First-principles data

formula	case	theory	remark	initial-state In 1s core-level binding energy shift relative to the In average in the defect-free film [eV]	initial-state ΔBE(In 1s) vs. the same atom without the defect [eV]
InGaZnO₄ (amorphous)	In atom (bonded to 5 O; to 4 O without the defect; 2.68 Å from the defect) at interstitial H (charge -1; as a hydroxyl; nearest metals In at 2.6 Å, Zn at 2.6 Å, Ga at 2.7 Å, In at 2.7 Å and In at 2.7 Å)	r2SCAN meta-GGA	not checked against measurements; a learned potential made the glass; metals trap two of the electrons, and in HSE06 such forms are almost never as stable as charge +1; without the cell's charged background, about 0.2 eV higher per unit of positive charge; with the core hole its sign may differ	0.26	-0.24
In₂O₃ (amorphous)	In atom (with a share of the trapped electrons; neighbours O at 2.08, 2.12, 2.31 and 2.39 Å; nearest metal In at 2.80 Å; 1.97 Å from the defect) at an O vacancy (charge 0; the missing O was bonded to 4 In; nearest metals In at 1.8 Å, In at 2.0 Å, In at 2.6 Å, In at 3.0 Å and In at 3.7 Å)	r2SCAN meta-GGA	not checked against measurements; a learned potential made the glass; it may ionize in a larger cell; with the core hole its sign may differ	0.59	0.32
In-Ga-Zn oxide (amorphous, 4:2:3 metal atomic ratio)	In atom (bonded to 6 O; 2.55 Å from the defect) at an O vacancy holding one H (charge +1; as H on metal; the missing O was bonded to 2 In and 2 Zn; nearest metals Zn at 1.8 Å, Zn at 1.9 Å, In at 2.0 Å, In at 2.6 Å and In at 3.7 Å)	r2SCAN meta-GGA	not checked against measurements; a learned potential made the glass; without the cell's charged background, about 0.2 eV higher per unit of positive charge; with the core hole its sign may differ	0.31	0.21
amorphous In-Ga oxide (In:Ga = 3:1)	In atom (bonded to 6 O; 3.63 Å from the defect) at an O vacancy holding one H (charge +1; as H on metal; the missing O was bonded to 2 In and 2 Ga; nearest metals Ga at 2.0 Å, In at 2.1 Å, Ga at 2.3 Å, In at 2.7 Å and Ga at 3.3 Å)	r2SCAN meta-GGA	not checked against measurements; a learned potential made the glass; without the cell's charged background, about 0.2 eV higher per unit of positive charge; with the core hole its sign may differ	-0.34	0.00